Calculated properties

## MoRuAl in I4mm, (110) surface, 10.4 Å film
PBEsol results
theoretical band gap: 0.00 eV

## I2 O2 Sr2 Zn1, 2D sheet
HSEsol results
theoretical maximum gap around the Fermi energy: 3.096 eV
theoretical E<sub>gap</sub> (HOMO-LUMO): 3.096 eV